Computed values

Compound & Space group & Functional & Calculated E$_{gap}$ [eV] \\
\hline
Zr$_2$TiAl & Fm$\bar{3}$m, #225 & HSEsol & 0.0 \\
TiRuRhAl & F$\bar{4}$3m, #216 & r²SCAN-L & 0.0 \\